Computed values

CsPt(HF2)F4 in #5 | r2SCAN | electrons per atom (filled shells, Cs 5p) 6.0 | band centre from the valence band top (filled shells, Cs 5p) -5.27 eV | electrons per atom (filled shells, Pt 5d) 7.4 | band centre from the valence band top (filled shells, Pt 5d) -3.20 eV | electrons per atom (filled shells, H 1s) 0.3 | band centre from the valence band top (filled shells, H 1s) -8.58 eV
thallium lead bromide (TlPbBr3) in #161 | r2SCAN+rVV10 | electrons per atom (filled shells, Tl 6s) 2.0 | band centre from the valence band top (filled shells, Tl 6s) -3.72 eV | electrons per atom (filled shells, Tl 6p) 0.8 | electrons per atom (filled shells, Pb 6s) 2.0 | band centre from the valence band top (filled shells, Pb 6s) -6.72 eV | electrons per atom (filled shells, Pb 6p) 1.4
YCu11Zn in C2/m | r2SCAN | electrons per atom (filled shells, Y 4d) 2.3 | band centre from the Fermi level (filled shells, Y 4d) -2.90 eV | electrons per atom (filled shells, Cu 3d) 9.8 | band centre from the Fermi level (filled shells, Cu 3d) -3.13 eV | electrons per atom (filled shells, Zn 3d) 10 | band centre from the Fermi level (filled shells, Zn 3d) -7.72 eV
Pd-Pt-Au compound PdPt2Au in #166 | r2SCAN | electrons per atom (filled shells, Pd 4d) 9.2 | band centre from the Fermi level (filled shells, Pd 4d) -2.58 eV | electrons per atom (filled shells, Pt 5d) 9.0 | band centre from the Fermi level (filled shells, Pt 5d) -3.00 eV | electrons per atom (filled shells, Au 5d) 9.7 | band centre from the Fermi level (filled shells, Au 5d) -4.26 eV
BaCaMg2Rh in P4/mmm | r2SCAN | electrons per atom (filled shells, Ba 5p) 6.0 | band centre from the Fermi level (filled shells, Ba 5p) -14.48 eV | electrons per atom (filled shells, Rh 4d) 9.1 | band centre from the Fermi level (filled shells, Rh 4d) -2.03 eV
BaLa8CoSi6O26 in #1 | r2SCAN+U | electrons per atom (filled shells, Co 3d) 7.1 | band centre from the valence band top (filled shells, Co 3d) -2.25 eV | electrons per atom (filled shells, Si 3p) 0.9 | band centre from the valence band top (filled shells, Si 3p) -3.90 eV | electrons per atom (filled shells, O 2p) 5.0 | band centre from the valence band top (filled shells, O 2p) -2.21 eV
Y-Pt-Ag compound Y2PtAg in #26 | r2SCAN | electrons per atom (filled shells, Y 4d) 2.0 | band centre from the Fermi level (filled shells, Y 4d) -2.26 eV | electrons per atom (filled shells, Pt 5d) 9.0 | band centre from the Fermi level (filled shells, Pt 5d) -3.39 eV | electrons per atom (filled shells, Ag 4d) 9.7 | band centre from the Fermi level (filled shells, Ag 4d) -5.65 eV
Li2C6H4O8S2·2H2O in #2 | r2SCAN+rVV10 | electrons per atom (filled shells, H 1s) 0.4 | band centre from the valence band top (filled shells, H 1s) -7.31 eV | electrons per atom (filled shells, C 2p) 2.6 | band centre from the valence band top (filled shells, C 2p) -5.14 eV | electrons per atom (filled shells, O 2p) 4.9 | band centre from the valence band top (filled shells, O 2p) -4.37 eV
magnesium manganese oxide (MgMn4O8) in #7 | r2SCAN+U | electrons per atom (filled shells, Mn 3d) 4.9 | band centre from the valence band top (filled shells, Mn 3d) -4.60 eV | electrons per atom (filled shells, O 2p) 5.0 | band centre from the valence band top (filled shells, O 2p) -4.13 eV
calcium lanthanum palladium germanide (CaLa2Pd4Ge3) in #115 | r2SCAN | electrons per atom (filled shells, La 5d) 2.0 | band centre from the Fermi level (filled shells, La 5d) -2.35 eV | electrons per atom (filled shells, La 4f) 0.2 | band centre from the Fermi level (filled shells, La 4f) -1.99 eV | electrons per atom (filled shells, Pd 4d) 9.3 | band centre from the Fermi level (filled shells, Pd 4d) -3.45 eV
Sc-Mg-Bi compound Sc2MgBi in #123 | r2SCAN | electrons per atom (filled shells, Sc 3d) 2.0 | band centre from the Fermi level (filled shells, Sc 3d) -1.26 eV | electrons per atom (filled shells, Bi 6s) 1.7 | band centre from the Fermi level (filled shells, Bi 6s) -11.35 eV | electrons per atom (filled shells, Bi 6p) 4.1 | band centre from the Fermi level (filled shells, Bi 6p) -3.00 eV
lithium europium palladium silicide (LiEu2Pd4Si3) in #115 | r2SCAN | electrons per atom (filled shells, Eu 5d) 1.7 | band centre from the Fermi level (filled shells, Eu 5d) -3.05 eV | electrons per atom (filled shells, Eu 4f) 6.8 | band centre from the Fermi level (filled shells, Eu 4f) -0.34 eV | electrons per atom (filled shells, Pd 4d) 9.3 | band centre from the Fermi level (filled shells, Pd 4d) -3.73 eV
cesium calcium hafnium fluoride (CsCaHfF7) in #63 | r2SCAN | electrons per atom (filled shells, Cs 5p) 6.0 | band centre from the valence band top (filled shells, Cs 5p) -4.14 eV | electrons per atom (filled shells, Hf 5d) 1.4 | band centre from the valence band top (filled shells, Hf 5d) -2.77 eV | electrons per atom (filled shells, F 2p) 5.7 | band centre from the valence band top (filled shells, F 2p) -1.66 eV
La-Mg-Sn compound LaMg3Sn2 in #12 | r2SCAN | electrons per atom (filled shells, La 5d) 2.3 | band centre from the Fermi level (filled shells, La 5d) -2.08 eV | electrons per atom (filled shells, La 4f) 0.2 | band centre from the Fermi level (filled shells, La 4f) -1.38 eV | electrons per atom (filled shells, Sn 5s) 1.6 | band centre from the Fermi level (filled shells, Sn 5s) -7.84 eV
Ba2Au3InBi4 in P-4m2 | r2SCAN+rVV10 | electrons per atom (filled shells, Ba 5p) 6.0 | band centre from the Fermi level (filled shells, Ba 5p) -14.46 eV | electrons per atom (filled shells, Au 5d) 9.7 | band centre from the Fermi level (filled shells, Au 5d) -4.72 eV | electrons per atom (filled shells, In 5s) 1.4 | band centre from the Fermi level (filled shells, In 5s) -5.36 eV
La-Ag-Ga compound La3Ag3Ga in #12 | r2SCAN | electrons per atom (filled shells, Ga 4s) 1.3 | band centre from the Fermi level (filled shells, Ga 4s) -6.19 eV | electrons per atom (filled shells, Ga 4p) 2.4 | band centre from the Fermi level (filled shells, Ga 4p) -1.73 eV
La2Ag3Sn2 in C2/m | r2SCAN | electrons per atom (filled shells, Sn 5s) 1.5 | band centre from the Fermi level (filled shells, Sn 5s) -7.34 eV | electrons per atom (filled shells, Sn 5p) 3.1 | band centre from the Fermi level (filled shells, Sn 5p) -2.15 eV
sodium lead scandium oxide (NaPb2ScO6) in #146 | r2SCAN | electrons per atom (filled shells, Pb 6s) 1.0 | band centre from the valence band top (filled shells, Pb 6s) -6.48 eV | electrons per atom (filled shells, Pb 6p) 0.9 | band centre from the valence band top (filled shells, Pb 6p) -2.85 eV | electrons per atom (filled shells, Sc 3d) 1.1 | band centre from the valence band top (filled shells, Sc 3d) -1.94 eV
magnesium manganese vanadium oxide (MgMnV4O12) in #5 | r2SCAN+U | electrons per atom (filled shells, Mn 3d) 5.1 | band centre from the valence band top (filled shells, Mn 3d) -2.25 eV | electrons per atom (filled shells, V 3d) 2.9 | band centre from the valence band top (filled shells, V 3d) -4.43 eV | electrons per atom (filled shells, O 2p) 4.8 | band centre from the valence band top (filled shells, O 2p) -3.46 eV
nickel cobalt plutonium oxide (NiCoPuO6) in #163 | r2SCAN+U | electrons per atom (filled shells, Pu 5f) 4.7 | band centre from the valence band top (filled shells, Pu 5f) -2.36 eV | electrons per atom (filled shells, O 2p) 4.6 | band centre from the valence band top (filled shells, O 2p) -3.23 eV
indium(III) selenide in #109 | r2SCAN+rVV10 | electrons per atom (filled shells, In 5s) 1.0 | band centre from the valence band top (filled shells, In 5s) -5.58 eV | electrons per atom (filled shells, In 5p) 1.6 | electrons per atom (filled shells, Se 4p) 4.5 | band centre from the valence band top (filled shells, Se 4p) -1.92 eV
Sr6Bi2AsP in #14 | r2SCAN+rVV10 | electrons per atom (filled shells, Bi 6s) 1.8 | band centre from the valence band top (filled shells, Bi 6s) -9.45 eV | electrons per atom (filled shells, Bi 6p) 4.9 | band centre from the valence band top (filled shells, Bi 6p) -0.83 eV | electrons per atom (filled shells, As 4s) 1.8 | band centre from the valence band top (filled shells, As 4s) -9.09 eV
francium rubidium lutetium fluoride (Fr2RbLuF6) in #225 | r2SCAN | electrons per atom (filled shells, F 2p) 5.7 | band centre from the valence band top (filled shells, F 2p) -1.88 eV
ZrZnSb2 in Amm2 | r2SCAN | electrons per atom (filled shells, Sb 5p) 3.7 | band centre from the Fermi level (filled shells, Sb 5p) -2.69 eV